DFT results

clean Ge(001)-2×1, reaction PH3(g) → PH2* + H* (dissociative adsorption) at neighbouring atoms of two dimers in one row (bare Ge and bare Ge), 2.56 nm² cell by r2SCAN+rVV10 (remark: not checked against measurements) → adsorption energy before reaction (negative if bound) -1.04 eV, reaction energy (from the separated reactants to the product) -1.35 eV
α-cristobalite SiO2(101) with 4.9 single silanols per nm², reaction O-HfBr3* + H2S → O-HfBr2(SH)* + HBr (co-reactant's ligand exchange; following O-H* + HfBr4 → O-HfBr3* + HBr; the grafted Hf is bonded to one O and one OH of the surface), 1.63 nm² cell by rev-vdW-DF2//r2SCAN+rVV10 (remark: not checked against measurements) → adsorption energy before reaction (negative if bound) -0.45 eV, reaction energy (from the separated reactants to the separated products) 0.63 eV, reaction energy (from the separated reactants to the separated products, at the best site found) 0.55 eV, reaction energy (from the separated reactants to the adsorbed products, before desorption) 0.30 eV, desorption energy of the gaseous product 0.33 eV
clean (110) surface of molybdenum, etch step HF(g) → F (on 3 Mo) + H (on 3 Mo) (HF breaking its H-F bond), 1.12 nm² cell by r2SCAN+rVV10 (remark: not checked against measurements) → adsorption energy before reaction (negative if bound) -0.41 eV, reaction energy (from the separated reactants to the product) -2.27 eV
bare m-ZrO2(-111) surface, etch step Cl2(g) → Cl (on 1 O and 1 Zr) + Cl (on 2 Zr) (Cl2 breaking its Cl-Cl bond), 1.33 nm² cell by ωB97M-V//r2SCAN+rVV10 (remark: not checked against measurements) → adsorption energy before reaction (negative if bound) -0.48 eV, reaction energy (from the separated reactants to the product) -1.54 eV
H-terminated Si(110) (one H per surface Si atom), etch step (*Si)(*SiH)2Si(OH) + H2O(g) → (*Si)(*SiH)Si(OH)2 + *SiH2 (H2O breaking the Si-Si chain bond), 1.25 nm² cell by HSE06-D3(BJ)//r2SCAN+rVV10 with a ωB97M-V cluster correction (remark: not checked against measurements) → adsorption energy before reaction (negative if bound) -0.33 eV, reaction energy (from the separated reactants to the product) 0.19 eV
clean GaN(0001)-(2×2) with Ga adatoms, reaction N2H4(g) → N2H3* + H* (dissociative adsorption; N2H3 goes to the Ga rest atom and H to the Ga adatom) at an adatom and the nearest rest atom (bare Ga and bare Ga), 1.05 nm² cell by rev-vdW-DF2//r2SCAN+rVV10 (remark: not checked against measurements) → adsorption energy before reaction (negative if bound) -1.64 eV, reaction energy (from the separated reactants to the product) -1.15 eV
otherwise H-covered Si(001)-(2×1) with SB steps (rebonded), reaction Ge2H6(g) → GeH3* + GeH3* (dissociative adsorption; GeH3 goes to the Ge atom and GeH3 to the Si atom) at two neighbouring rebonded atoms at a step's foot (bare Si and bare Ge), 4.73 nm² cell by HSE06-D3(BJ)//r2SCAN+rVV10 (remark: not checked against measurements) → adsorption energy before reaction (negative if bound) -0.81 eV, reaction energy (from the separated reactants to the product, at the best site found) -2.79 eV
pristine Ir(111) surface, reaction TaCl5 → TaCl4* + Cl* (dissociative adsorption), 1.02 nm² cell by rev-vdW-DF2//r2SCAN+rVV10 (remark: not checked against measurements) → adsorption energy before reaction (negative if bound) -2.23 eV, reaction energy (from the separated reactants to the product) -2.34 eV, reaction energy (from the separated reactants to the product, at the best site found) -2.41 eV
clean Si(001)-2×1, with one C atom just under the site, reaction SiH2Cl2(g) → SiHCl2* + H* (dissociative adsorption) at the two atoms of one dimer (bare Si and bare Si), 2.36 nm² cell by HSE06-D3(BJ)//r2SCAN+rVV10 (remark: not checked against measurements) → adsorption energy before reaction (negative if bound) -0.70 eV, reaction energy (from the separated reactants to the product) -2.67 eV
InP (001) (clean, 2x4 mixed-dimer reconstruction), reaction In(CH3)3(g) → In(CH3)2* + CH3* (dissociative adsorption; In(CH3)2 goes to the P atom and CH3 to the In atom) at the two atoms of one dimer (bare In and bare P), 2.77 nm² cell by HSE06-D3(BJ)//r2SCAN+rVV10 (remark: not checked against measurements) → adsorption energy before reaction (negative if bound) -1.08 eV, reaction energy (from the separated reactants to the product) -1.50 eV
(0001) surface of β-Si3N4 with 6.0 NH2 nm⁻² and 6.0 NH nm⁻², etch step (*N)2(*NH)Si(NH2) + HF(g) → (*N)(*NH)SiF(NH2) + *NH (HF breaking the Si-N back bond (to *N)), 1.50 nm² cell by ωB97M-V//r2SCAN+rVV10 (remark: not checked against measurements) → adsorption energy before reaction (negative if bound) -0.68 eV
fluorinated anatase TiO2(101), with 5.2 terminal F and 5.2 bridging F per nm², etch step *TiF2 + HCl(g) → *TiF2-Cl + H (on 1 F) (HCl splitting its H-Cl bond), 1.16 nm² cell by r2SCAN+rVV10 (remark: not checked against measurements) → adsorption energy before reaction (negative if bound) -0.22 eV, energy of the same dissociation (from the separated reactants to its lowest product found, which may be bonded otherwise than in the equation) 0.72 eV
hydroxylated (010) surface of β-Ga2O3 with terminal and bridging OH densities of 5.8 and 5.8 nm⁻², respectively, reaction O-H* + GaEt3 → O-GaEt2* + C2H6 (first ligand exchange), 1.37 nm² cell by rev-vdW-DF2//r2SCAN+rVV10 (remark: not checked against measurements) → adsorption energy before reaction (negative if bound) -1.05 eV, reaction energy (from the separated reactants to the separated products) -1.50 eV, reaction energy (from the separated reactants to the separated products, at the best site found) -1.94 eV, reaction energy (from the separated reactants to the adsorbed products, before desorption) -1.71 eV, desorption energy of the gaseous product 0.22 eV
hydroxylated rutile SnO2(110) with terminal OH at 4.7 nm⁻² and bridging OH at 4.7 nm⁻², reaction OH* + CF3COOH → O2CCF3* + H2O (surface group's replacement), 1.29 nm² cell by HSE06-D3(BJ)//r2SCAN+rVV10 (remark: not checked against measurements; sensitive to the slab's thickness) → adsorption energy before reaction (negative if bound) -0.84 eV, reaction energy (from the separated reactants to the separated products) -0.15 eV, reaction energy (from the separated reactants to the separated products, at the best site found) -0.41 eV, reaction energy (from the separated reactants to the adsorbed products, before desorption) -0.76 eV, desorption energy of the gaseous product 0.61 eV
otherwise clean GaAs(001)-c(4×4)α, reaction AsH3(g) + CH3* → AsH2* + CH4(g) (exchange with a surface group; the molecule's H atom bonds to the surface group's C atom, and the rest of the molecule stays on the surface) at a surface Ga atom, a neighbouring As bears H, the dimer is the middle one of its block, 1.28 nm² cell by HSE06-D3(BJ)//r2SCAN+rVV10 (remark: not checked against measurements) → adsorption energy before reaction (negative if bound) -0.70 eV, reaction energy (from the separated reactants to the separated products) -0.07 eV, reaction energy (from the separated reactants to the adsorbed products, before desorption) -0.31 eV, desorption energy of the gaseous product 0.23 eV
hydroxylated monoclinic HfO2(001) with 7.6 bridging OH/nm², reaction O-H* + Si2Cl6 → O-Si(SiCl3)Cl2* + HCl (first ligand exchange; SiCl3 = trichlorosilyl), 1.06 nm² cell by HSE06-D3(BJ)//r2SCAN+rVV10 (remark: not checked against measurements) → adsorption energy before reaction (negative if bound) -2.46 eV, reaction energy (from the separated reactants to the separated products, at the best site found) -2.17 eV
clean Al0.25Ga0.75N (10-10) facet, reaction NH3(g) → NH2* + H* (dissociative adsorption; NH2 goes to the Ga atom and H to the N atom) at two bonded surface atoms (bare Ga and bare N), 1.29 nm² cell by HSE06-D3(BJ)//r2SCAN+rVV10 (remark: not checked against measurements; one random arrangement of the alloy; the adsorbed state is at another site) → adsorption energy before reaction (negative if bound) -1.99 eV
HfF4 surface with (100) orientation, ligand transfer F* + Hacac → acac* + HF, which hands acac to a top Hf atom (originally bonded to 6 F), 1.52 nm² cell by RPBE//r2SCAN+rVV10 (remark: not checked against measurements) → adsorption energy before reaction (negative if bound) -0.38 eV, reaction energy (from the separated reactants to the separated products) -0.05 eV, reaction energy (from the separated reactants to the adsorbed products, before desorption) 0.11 eV, desorption energy of the gaseous product -0.16 eV, reaction energy (from the separated reactants to the separated products, in the surface's lowest form found) -0.09 eV
5-coordinated surface site of ScF3 (100), ligand transfer F* + Si(CH3)4 → CH3* + SiF(CH3)3, which hands CH3 to a top Sc atom (originally bonded to 5 F), 1.62 nm² cell by HSE06-D3(BJ)//r2SCAN+rVV10 (remark: not checked against measurements) → adsorption energy before reaction (negative if bound) -0.87 eV, reaction energy (from the separated reactants to the adsorbed products, before desorption) 0.11 eV, reaction energy (from the separated reactants to the separated products, in the surface's lowest form found) 1.37 eV